Computed values

LiPdH(1 1 0) (space group P4/mmm, no. 123), 21.4 Å thick; r2SCAN; film thickness (nucleus to nucleus): 20.25 Å; minimum nearest-neighbour distance: 1.825 Å
SrHN(1 1 0) (space group I4mm, no. 107), 15.9 Å thick; HSE06; film thickness (nucleus to nucleus): 15.19 Å; minimum nearest-neighbour distance: 1.029 Å
SrH4N2(1 1 0) (space group I4_1/amd, no. 141), 5.8 Å thick; HSE06; film thickness (nucleus to nucleus): 5.604 Å; minimum nearest-neighbour distance: 1.018 Å
TlHF2(1 0 0) (space group I4/mcm, no. 140), 5.9 Å thick; HSE06; film thickness (nucleus to nucleus): 4.320 Å; minimum nearest-neighbour distance: 1.009 Å
Sr2TeH2(1 0 0) (space group I4/mmm, no. 139), 8.2 Å thick; r2SCAN; film thickness (nucleus to nucleus): 6.222 Å; minimum nearest-neighbour distance: 2.313 Å
Rb2AgAuH6 (space group I4/mmm), (100) surface, 8.7 Å film; HSE06; film thickness (nucleus to nucleus): 8.430 Å; minimum nearest-neighbour distance: 1.627 Å
potassium hydrosulfide(1 0 0) (space group Cmcm, no. 63), 4.6 Å thick; HSE06; film thickness (nucleus to nucleus): 4.403 Å; minimum nearest-neighbour distance: 1.336 Å
Ti5Nb2 (space group C2/c), (001) surface, 5.4 Å film; r2SCAN (remark: doubtful: the cells may differ in a second way, such as a distortion that only some of them made, so their differences needn't come from the stated change); film thickness (nucleus to nucleus): 4.601 Å
TlZnCl3(0 0 1) (space group C2/m, no. 12), 19.4 Å thick; HSE06 (remark: doubtful: the cell may not be fully relaxed); film thickness (nucleus to nucleus): 17.45 Å
TiVCrMn (space group P4mm), (110) surface, 8.2 Å film; r2SCAN (remark: doubtful: the cells may be in different spin or electronic states, so their differences needn't come from the stated change); film thickness (nucleus to nucleus): 6.296 Å; minimum nearest-neighbour distance: 2.354 Å
ZrTiMn4(10-10) (space group P-3m1, no. 164), 12.4 Å thick; PBEsol; film thickness (nucleus to nucleus): 11.28 Å
Cs2PdH4 (space group P42/mnm), (100) surface, 9.2 Å film; HSE06; film thickness (nucleus to nucleus): 8.084 Å; minimum nearest-neighbour distance: 1.633 Å
Mg5NiZn4(1 1 0) (space group P4/mmm, no. 123), 4.5 Å thick; r2SCAN (remark: doubtful: the cells may differ in a second way, such as a distortion that only some of them made, so their differences needn't come from the stated change); film thickness (nucleus to nucleus): 3.546 Å; minimum nearest-neighbour distance: 2.604 Å
Ca2AsH(0 0 1) (space group P4/nmm, no. 129), 8.1 Å thick; HSE06; film thickness (nucleus to nucleus): 5.766 Å; minimum nearest-neighbour distance: 2.161 Å
Pt3SSe3Te2 (space group Cm), (010) surface, 5.8 Å film; PBEsol (remark: doubtful: the cell's symmetry or starting geometry may have kept it from a lower structure); film thickness (nucleus to nucleus): 4.387 Å
YHOSe(1 1 0) (space group P2_1/m, no. 11), 12.5 Å thick; HSE06; film thickness (nucleus to nucleus): 11.00 Å; minimum nearest-neighbour distance: 0.968 Å
Tl2ZrBr6 (space group C2/m), (110) surface, 11.9 Å film; HSE06 (remark: doubtful: the cells may differ in a second way, such as a distortion that only some of them made, so their differences needn't come from the stated change); film thickness (nucleus to nucleus): 9.316 Å
Rb2PdH4(1 0 0) (space group P4_2/mnm, no. 136), 14.5 Å thick; HSE06; film thickness (nucleus to nucleus): 13.69 Å; minimum nearest-neighbour distance: 1.634 Å
LuCoH3(1 0 0) (space group Cmcm, no. 63), 5.3 Å thick; r2SCAN; film thickness (nucleus to nucleus): 3.953 Å; minimum nearest-neighbour distance: 1.611 Å
SrMg2H6 (space group P-31m), (10-11) surface, 10.0 Å film; HSE06; film thickness (nucleus to nucleus): 8.956 Å; minimum nearest-neighbour distance: 1.870 Å
AlTiSiN(11-20) (space group P6_3mc, no. 186), 5.7 Å thick; r2SCAN (remark: doubtful: a label or description may not fit the structure that was computed); film thickness (nucleus to nucleus): 4.886 Å
SrMg2In6(1 0 0) (space group Immm, no. 71), 6.7 Å thick; r2SCAN (remark: doubtful: the cells may differ in a second way, such as a distortion that only some of them made, so their differences needn't come from the stated change); film thickness (nucleus to nucleus): 4.989 Å
Cs2NH5 (space group Cm), (010) surface, 8.8 Å film; HSE06; film thickness (nucleus to nucleus): 7.553 Å; minimum nearest-neighbour distance: 1.014 Å
Rb2HOBr(0 1 0) (space group P2_1/m, no. 11), 6.6 Å thick; HSE06; film thickness (nucleus to nucleus): 5.482 Å; minimum nearest-neighbour distance: 0.957 Å